DFT results

Calculations on a Zn atom (bonded to 4 O at 1.96 to 2.20 Å) in amorphous In-Zn oxide (In:Zn = 1:5) (defect-free, quenched sample 3) with LAK on r2SCAN geometries (remark: such values missed their lab check; a learned potential made the glass) yield a zinc-67 quadrupolar coupling C_Q of 31.2 MHz. Calculations on a Zn atom (bonded to 5 O; 3.74 Å from the defect) at an O vacancy holding one H (charge -1; as H on metal; the missing O was bonded to 1 Ga and 3 Zn; nearest metals Zn at 1.7 Å, Ga at 1.9 Å, Zn at 1.9 Å, Zn at 2.0 Å and Zn at 3.5 Å) in amorphous GaZnO_x (Ga/Zn = 1/2) with DFT-r2SCAN (remark: such values missed their lab check; a learned potential made the glass; it may ionize in a larger cell; metals trap two of the electrons, and in HSE06 such forms are almost never as stable as charge +1) yield a zinc-67 quadrupolar coupling C_Q of 32.4 MHz and a ηQ of 0.40. Calculations on a Zn atom (bonded to 4 O; 3.22 Å from the defect) at an O vacancy holding one H (charge -1; as H on metal; the missing O was bonded to 2 In and 2 Zn; nearest metals Zn at 1.5 Å, In at 1.7 Å, Zn at 2.1 Å, In at 2.5 Å and In at 3.5 Å) in amorphous In-Ga-Zn oxide (In:Ga:Zn = 2:1:3) with LAK on r2SCAN geometries (remark: such values missed their lab check; a learned potential made the glass; it may ionize in a larger cell; metals trap two of the electrons, and in HSE06 such forms are almost never as stable as charge +1) yield a zinc-67 quadrupolar coupling C_Q of 25.5 MHz. Calculations on a Zn atom (bonded to 4 O; 3.26 Å from the defect) at interstitial H (charge -1; as H on metal; nearest metals Zn at 1.8 Å, In at 2.0 Å, Zn at 2.8 Å, Zn at 3.0 Å and In at 3.0 Å) in amorphous InZnO_x (In/Zn = 1/2) with LAK on r2SCAN geometries (remark: such values missed their lab check; a learned potential made the glass; usually not the lowest form at this charge) yield a zinc-67 quadrupolar coupling C_Q of 23.4 MHz. Calculations on a Zn atom (bonded to 4 O; to 3 O without the defect; 3.34 Å from the defect) at interstitial H (charge +1; as a hydroxyl; nearest metals Zn at 2.4 Å, Zn at 2.4 Å, Zn at 2.5 Å, Zn at 2.5 Å and Zn at 2.7 Å) in amorphous GaZnO_x (Ga/Zn = 1/5) with HSE06 on r2SCAN geometries (remark: such values missed their lab check; a learned potential made the glass; the sign means little, as η is near 1) yield a zinc-67 quadrupolar coupling C_Q of -37.3 MHz. With LAK on r2SCAN geometries, we obtain for a Zn atom (bonded to 6 O; to 4 O without the defect; 3.74 Å from the defect) at an O vacancy with one H 3.2 Å away (charge -1; as H on metal; the missing O was bonded to 4 Zn; the metals nearest to the vacant site are Zn at 1.5 Å, Zn at 1.6 Å, Zn at 2.0 Å, Zn at 2.7 Å and Zn at 3.2 Å) in amorphous In-Zn oxide (In:Zn = 1:3) (remark: such values missed their lab check; a learned potential made the glass; it may ionize in a larger cell; metals trap two of the electrons, and in HSE06 such forms are almost never as stable as charge +1) a zinc-67 quadrupolar coupling C_Q of -4.5 MHz. Calculations on a Zn atom (bonded to 4 O; to 5 O without the defect; 2.54 Å from the defect) at an O vacancy (charge +2; the missing O was bonded to 2 In and 2 Zn; nearest metals Zn at 2.1 Å, In at 2.3 Å, Zn at 2.5 Å, In at 3.0 Å and In at 3.6 Å) in amorphous InZnO_x (In/Zn = 1/1) with LAK on r2SCAN geometries (remark: such values missed their lab check; a learned potential made the glass; includes a lasting rearrangement of the glass) yield a zinc-67 quadrupolar coupling C_Q of 18.9 MHz.